Simulation summary

crystal & functional & result \\
\hline
substitutional phosphorus dopant at the amorphous-Ti0.50Si0.50-on-Si contact (wide sample 4, atomic layer 1, Si site 6, neighbouring atoms: 4 Ti and 3 Si) & HSE06 (VASP, unrelaxed) & E_seg (bulk → site) -0.79 eV; electron injection barrier shift -0.033 eV \\
oxygen adlayer on Sc(0001) & r2SCAN (our DFT code, free layers: 2, k points: 12, layers: 4) & ΔE_ads(O, θ = 1/4 ML) -6.84 eV \\
Σ5(310) Cu GB with S_i at site 1 & r2SCAN (our DFT code, on a learned potential's structure, mesh ang: 32) & per-defect segregation energy -0.73 eV; interfacial energy of the grain boundary 0.39 J m-2 \\
In substituting for Si in plane 4 (site 1, 4 Si neighbors) at the a-Ti0.33Si0.67/Si interface, sample 2 & r2SCAN (our DFT code, on VASP's structure, spin orbit: False) & E_seg (bulk → site) -0.17 eV; electron injection barrier shift 0.468 eV \\
oxygen adsorbed on -2%-strained Ta(110) with a subsurface Ir layer & the mean of r2SCAN and BEEF-vdW & ΔE_ads(O, θ = 1/4 ML) -5.24 eV; differential O adsorption energy from 1/4 to 1/2 ML -4.79 eV; differential adsorption energy of oxygen on going from 1/2 to 1 monolayer -4.00 eV; ΔΦ at 1/4 ML -0.25 eV; perpendicular O vibrational frequency at 1/4 ML 496 cm^-1; energy of interchanging the first and second layers of the O-covered surface 1.3 eV per atom \\
a Σ11(113) grain boundary in Co with F for its roomy atom & r2SCAN & excess volume 1.16 Å; specific resistance 2.245 fΩ m² \\
the insertion of AlH into H3CH2Si-NH2 & ωB97M-V (PySCF, def2-TZVPD) & BE of the complex 51.02 kJ/mol \\
O adlayer on a monolayer Re film on Os(0001) under an imposed strain of +3% & the mean of r2SCAN and BEEF-vdW & ΔE_ads(O, θ = 1/4 ML) -3.70 eV; differential O adsorption energy from 1/4 to 1/2 ML -3.50 eV; differential adsorption energy of oxygen on going from 1/2 to 1 monolayer -3.17 eV; ΔΦ at 1/4 ML -0.04 eV; perpendicular O vibrational frequency at 1/4 ML 518 cm^-1; energy of interchanging the first and second layers of the O-covered surface 0.24 eV per atom \\
Si migration along the Si⁰–Si²⁺–O path at the Si(001)/SiO2 interface (model A, entry 47, Si–Si = 2.36 Å, ∠Si–O–Si = 147°) & PET-MAD (a learned potential) & energy change ΔE of the diffusion jump -1.12 eV \\
F hopping along Si⁰-Si²⁺-O at a Si(001)/SiO2 interface, model A (entry 22: Si-Si 2.38 Å, Si-O-Si 139°) with charge -1 & HSE06 (CP2K, on relaxed structures, arrangements: 3, mesh: 1, relaxer: hse06, test path: True) & activation barrier Ea for the diffusion jump 0.25 eV \\
sample 7 of silicon contacted by amorphous Ti0.50Si0.50 with the Si atom at site 3 of plane 1 (adjacent to 4 Ti and 2 Si) replaced by B & HSE06 (VASP, unrelaxed, k points: 2) & E_seg (bulk → site) -0.69 eV; electron injection barrier shift 0.110 eV \\
wide sample 7 of an amorphous Ti0.50Si0.50 contact on Si with As at interstitial site 2 of the film (neighbours: 2 Ti, 4 Si) & HSE06 + spin-orbit coupling & E_seg (bulk → site) -0.87 eV; electron injection barrier shift 0.046 eV \\
P_Si at the a-Ti0.50(Si,Ge)0.50/Si0.5Ge0.5 contact (sample 15, plane 1, site 1, neighbours: 3 Ge, 1 Si) & r2SCAN & added volume ΔV from the dopant -1.90 Å^3; E_res after dopant removal 0.00021 eV; magnitude of the irreversible volume change left after dopant removal 0.032 Å^3 \\
As for Si in plane 3 (site 1, with 4 Si as neighbours) at a contact of amorphous Pt0.50Si0.50 on Si, sample 3 & r2SCAN & added volume ΔV from the dopant 1.89 Å^3; E_res after dopant removal 0.0011 eV; magnitude of the irreversible volume change left after dopant removal 0.10 Å^3 \\
silicon diffusion via CH2 (in place of O) → Si⁴⁺ → O around site 19 of the Si(001)–SiO2 interface (model B, Si–O–Si bond angles of 145° and 144°) & r2SCAN (VASP, on a learned potential's structure, mesh: 2) & energy change ΔE of the diffusion jump 1.95 eV \\
oxygen on a monolayer of Re on Au(111) & the mean of r2SCAN and BEEF-vdW & ΔE_ads(O, θ = 1/4 ML) -3.91 eV; differential O adsorption energy from 1/4 to 1/2 ML -3.93 eV; energy of interchanging the first and second layers of the O-covered surface 1.2 eV per atom \\
substitutional Ga on Ge site 3 (5 Ti, 1 Ge and 1 Si neighbors) in the amorphous Ti0.50(Si,Ge)0.50 contact film on Si0.5Ge0.5 (sample 13) & r2SCAN & added volume ΔV from the dopant 0.688 Å^3; E_res after dopant removal -0.00012 eV; magnitude of the irreversible volume change left after dopant removal 0.019 Å^3 \\
Σ9(114) Mo GB + S_Mo (loose site) & PET-MAD (a learned potential) & per-defect segregation energy -1.37 eV; interfacial energy of the grain boundary 0.8 J m-2; excess volume 1.26 Å \\
Σ9(221) boundary in molybdenum with its spacious atomic site left vacant & r2SCAN (our DFT code, on a learned potential's structure, coarse mesh) & per-defect segregation energy -0.486 eV; interfacial energy of the grain boundary 3.77 J m-2 \\
H2FSi-OH molecule & ωB97M-V (PySCF, basis: jul-cc-pV(5+d)Z) & ΔE_rxn with atomic F -1.152 eV \\
Σ3(112) grain boundary in Ir with B in hole 1 and S for its roomy atom and Si for its tight atom & r2SCAN (VASP, on a learned potential's structure, mesh ang: 32) & per-defect segregation energy -1.28 eV; interfacial energy of the grain boundary -2.45 J m-2 \\
insertion GeHF + H3Si–NH2 → H3Si–GeHF–NH2 & MP2 (Psi4, basis: jun-cc-pV(Q+d)Z) & energy of reaction -86.45 kJ/mol \\
H3Si-OSiH3 molecule & CCSD(T) (PySCF, basis: def2-TZVPD) & reaction energy ΔEr with CF• -1.816 eV \\
Σ9(221) grain boundary in Cu with O at interstitial site 1 and S at the tight substitutional site & PET-MAD (a learned potential) & per-defect segregation energy -0.54 eV; excess volume 1.28 Å \\
W Σ11(332) GB with S and O co-segregated to interstitial sites 2 and 3 respectively & r2SCAN & excess volume 0.911 Å; specific resistance 1.776 fΩ m² \\
As substituting for Ge in plane 3 (site 1, 4 Ge neighbors) at the a-Ti0.50Ge0.50/Ge interface, sample 2 & HSE06 + spin-orbit coupling & E_seg (bulk → site) -0.7 eV; electron injection barrier shift -0.371 eV \\
Σ11(113) cobalt grain boundary containing an interstitial boron impurity at site 1 & r2SCAN (our DFT code, cutoff ev: 600, lead ang: 28, mesh ang: 32, transmission mesh ang: 130) & specific resistance 0.579 fΩ m² \\
O adsorbed on monolayer Pt on Pd/Zn(0001) under +4% strain & BEEF-vdW (Quantum ESPRESSO, free layers: 2, k points: 12, layers: 4) & ΔE_ads(O, θ = 1/4 ML) -0.96 eV \\
Σ3(111) molybdenum grain boundary with oxygen segregated to interstitial site 1 & r2SCAN & per-defect segregation energy -2.49 eV; interfacial energy of the grain boundary -0.25 J m-2; excess volume 0.465 Å; specific resistance 0.917 fΩ m² \\
indium impurity occupying germanium site 3 in plane 4, surrounded by 2 Ge and 2 Si, at an amorphous Ti0.50(Si,Ge)0.50 contact on Si0.5Ge0.5 (sample 10) & r2SCAN (VASP, unrelaxed, k points: 4, spin orbit: False) & E_seg (bulk → site) -0.24 eV; electron injection barrier shift 0.539 eV \\
insertion P(OH) + H3Si–SiH3 → H3Si–P(OH)–SiH3 & CCSD(T) (PySCF, basis: cc-pV(T+d)Z) & attacker singlet/triplet gap -70.24 kJ/mol \\
arsenic impurity occupying germanium site 3 in plane 5, surrounded by 3 Ge and 1 Si, at an amorphous Ti0.50(Si,Ge)0.50 contact on Si0.5Ge0.5 (sample 9) & a tunnelling model on HSE06 + spin-orbit coupling & common logarithm of the specific contact resistance ρc in Ω·cm² -9.51 \\